Computed values

a collision-limit estimate on ωB97M-V//PBE0-D3(BJ) predicts that the gas-phase reaction SnF4(NH2Me) → SnF4 + MeNH2 (remark: not checked against measurements) has a log10 of the upper limit to the high-pressure-limit rate constant (s⁻¹) at 200 °C of 3.4, a log10 of the upper limit to the high-pressure-limit rate constant (s⁻¹) at 300 °C of 5.9 and a log10 of the upper limit to the high-pressure-limit rate constant (s⁻¹) at 400 °C of 7.7.

a collision-limit estimate on PBE0-D3(BJ) predicts that the gas-phase reaction [In(SH)3]2 → 2 In(SH)3 (remark: not checked against measurements) has a log10 of the upper limit to the high-pressure-limit rate constant (s⁻¹) at 200 °C of 5.1, a log10 of the upper limit to the high-pressure-limit rate constant (s⁻¹) at 300 °C of 7.5 and a log10 of the upper limit to the high-pressure-limit rate constant (s⁻¹) at 400 °C of 9.2.

a collision-limit estimate on ωB97M(2)//PBE0-D3(BJ) predicts that the gas-phase reaction BMeF2 → BMeF + F (remark: not checked against measurements) has a log10 of the upper limit to the high-pressure-limit rate constant (s⁻¹) at 200 °C of -61.5, a log10 of the upper limit to the high-pressure-limit rate constant (s⁻¹) at 300 °C of -47.7 and a log10 of the upper limit to the high-pressure-limit rate constant (s⁻¹) at 400 °C of -38.0.

a collision-limit estimate on r²SCAN-D4//PBE0-D3(BJ) predicts that the gas-phase reaction ReCp(CO)2(NH3) → ReCp(CO)2 + NH3 (remark: not checked against measurements) has a log10 of the upper limit to the high-pressure-limit rate constant (s⁻¹) at 200 °C of 0.3, a log10 of the upper limit to the high-pressure-limit rate constant (s⁻¹) at 300 °C of 3.3 and a log10 of the upper limit to the high-pressure-limit rate constant (s⁻¹) at 400 °C of 5.4.